First-principles data

transition-state theory on optB88-vdW//r2SCAN+rVV10 gives the reaction [C8H18O3P]* + Ru(tmm)(CO)3 → [C8H18O3P]Ru(tmm)(CO)2* + CO (Ru(tmm)(CO)3 = tricarbonyl(trimethylenemethane)ruthenium) at a full inhibitor layer of octylphosphonic acid (bound by OctPO3H2 + OH* → PC8H18O3* + H2O; 0.7 per nm²) on methylated amorphous SiO2 with 2.8 Si-CH3/nm² and 1.4 OH/nm² (model of SiOCH) (surface cell area 1.45 nm², p = 10 Pa) (remark: not checked against measurements; an unconfirmed saddle; one patch of a glass that a learned potential made; the slab may have a lower form; with estimated vibrations) an Arrhenius activation energy of the reaction from the adsorbed state at 250 °C of 2.01 eV, a log10 of the rate constant from the adsorbed state in s⁻¹ at 250 °C of -6.3, a log10 of the reverse rate constant in s⁻¹ at 250 °C of 8.8 and a log10 of the probability of reaction per gas-surface collision at 250 °C of -16.5.